Calculations on monoclinic Li₂NbO₆Ta (C2) ((100) in-plane biaxial strain of +1%) with PBE0@PBE yield a calculated minimum direct energy gap of 6.622 eV.
Calculations on TiPtS4 (P2/m) (on the lattice of HfPtS4) with GW (G0W0@PBE) yield a calculated minimum direct energy gap of 1.425 eV.
Calculations on Sb2Se2Te (R-3m) with LDA (VWN) (remark: doubtful: the gap is so narrow that the bands may be crossed or inverted) yield a calculated minimum direct energy gap of 0.067 eV.
With vdW-DF-cx, we obtain for tetragonal GeO₄Zr (P4̄m2) (in the ZrNbO₄ lattice) a calculated minimum direct energy gap of 0.266 eV.
Calculations on orthorhombic GaLiS₂ (Pmmm) (in the LiAlS₂ lattice) with DFT (PBE) (remark: doubtful: the gap is so narrow that the bands may be crossed or inverted) yield a calculated minimum direct energy gap of 0.262 eV. In the lab, unstrained GaLiS2 (Pna21) shows a band gap of 4.15 eV.
With HSE06@PBE, we obtain for TlGeI3 (R3m) (-0.8% uniaxial strain along [0001]) a calculated minimum direct energy gap of 1.254 eV.
With HSE06@PBE, we obtain for an atomically thin sheet of BiSbTe₃ (biaxial strain ε_∥ = +1.5%) a calculated minimum direct energy gap of 1.347 eV.
Calculations on rhombohedral Al₃GaS₆ (R3) with WC yield a calculated minimum direct energy gap of 2.103 eV.
With DFT (PBEsol), we obtain for tetragonal AsIn₄P₃ (P4̄m2) a calculated minimum direct energy gap of 0.316 eV.
With HSE03, we obtain for rhombohedral HLiO₆V₂ (R3) (in the LiHNb₂O₆ lattice) a calculated minimum direct energy gap of 3.700 eV.
Calculations on B3 OZn with DFT (PBE) yield a calculated minimum direct energy gap of 0.631 eV. Experiment gives OZn (F-43m) a band gap of 3.27 eV (zinc blende).
With HSE06@PBE, we obtain for trigonal Br₆Cd₂Zn (P3̄m1) (in the Cd₂ZnCl₆ lattice) a calculated minimum direct energy gap of 4.033 eV.
Calculations on rhombohedral GaInO₃ (R3̄) ((0001) in-plane biaxial strain of +1.2%) with HSE06@PBE yield a calculated minimum direct energy gap of 3.014 eV. As measured, unstrained GaInO3 (β-Ga2O3 type, C2/m) has a band gap of 3.3 eV (approximate).
Calculations on hexagonal IIn₂P (P6̄m2) with HSE06@PBE yield a calculated minimum direct energy gap of 0.817 eV.
With DFT (PBEsol), we obtain for AlAs (Pa-3) a calculated minimum direct energy gap of 0.392 eV. As measured, AlAs (zincblende, F-43m) has a smallest direct gap of 3.1 eV (low temperature).
Calculations on In3GaSe2S2 (P3m1) with r2SCAN+D3(BJ) yield a calculated minimum direct energy gap of 1.074 eV.
With r2SCAN+D3(BJ), we obtain for tetragonal AlAsO₄ (I4̄) (in the AlPO₄ lattice) a calculated minimum direct energy gap of 5.294 eV.
With mBJ, we obtain for ZnSnO2 (Imma) a calculated minimum direct energy gap of 2.357 eV.
With DFT (LDA), we obtain for trigonal HfSe₄Sn (P3̄m1) ((0001) in-plane biaxial strain of +1.6%) (remark: doubtful: the gap is so narrow that the bands may be crossed or inverted) a calculated minimum direct energy gap of 0.894 eV.
Calculations on Li4Br3Cl (Pm-3m) (+1.12% shear strain between [001] and [110]) with GW (G0W0@PBE) yield a calculated minimum direct energy gap of 7.399 eV.
Calculations on rhombohedral LiNaNbS₆Sb (R3) (in the NaLiPNbS₆ lattice) with DFT (PBEsol) yield a calculated minimum direct energy gap of 0.601 eV.
With HSE06@PBE, we obtain for orthorhombic GeNa₂O₃ (Cmc2₁) (external pressure of 5 GPa) a calculated minimum direct energy gap of 5.322 eV.
With hybrid DFT (HSE06), we obtain for an atomically thin sheet of S₂W (uniaxial ε = +1% along the shortest lattice translation) a calculated minimum direct energy gap of 2.237 eV.
With PBE+D3(BJ), we obtain for rhombohedral Bi₂Sb₂Se₃Te₃ (R3m) (uniaxially strained by +1% along [112̄0]) a calculated minimum direct energy gap of 0.207 eV.